Simulation summary

PBE predicts that tetragonal barium thallium oxide Ba2TlO (I4/mcm) has a net spin moment of 0.0 μB per atom.

r2SCAN gives half-Heusler YPdBi a net spin moment of 0.0 μB per atom.

r2SCAN predicts that trigonal vanadium cobalt boride VCoB5 (P-3m1) has a net spin moment of 0.0 μB per atom.

r²SCAN+D3 gives LuPtI (R-3m) a net spin moment of 0.0 μB per atom.

r²SCAN+rVV10 predicts that tetragonal Ca2TeSe (P4/nmm) has a net spin moment of 0.0 μB per atom.

r²SCAN+rVV10 predicts that tetragonal cesium lithium palladium chloride Cs2LiPdCl6 (P4/mmm) has a net spin moment of 0.0 μB per atom.

r2SCAN predicts that monoclinic silver magnesium gallium telluride AgMgGaTe3 (Cm) has a net spin moment of 0.0 μB per atom.

HSE06 predicts that SrCuN (I4/mmm) has a net spin moment of 0.0 μB per atom.

r2SCAN gives cubic intermetallic VMn2Zn (Fm-3m) a net spin moment of 1.1 μB per atom.

r2SCAN predicts that orthorhombic manganese iron tin antimonide Mn3FeSnSb (Pmm2) has a net spin moment of 0.0 μB per atom.

r2SCAN predicts that tetragonal La2CoO2S2 (P4_2/nmc) has a net spin moment of 0.0 μB per atom.

PBE gives orthorhombic potassium manganese telluride K2MnTe2 (Ibam) a net spin moment of 0.0 μB per atom.

r²SCAN+U predicts that triclinic manganese scandium tungsten oxide Mn2ScWO6 (P1) has a net spin moment of 0.0 μB per atom.

r2SCAN predicts that rhombohedral HgHf(BO3)2 (R-3) has a net spin moment of 0.0 μB per atom.

r²SCAN+rVV10 predicts that AsF5 (P63/mmc) has a net spin moment of 0.0 μB per atom.

r2SCAN predicts that cubic europium iridium phosphide EuIrP (P2_13) has a net spin moment of 2.3 μB per atom.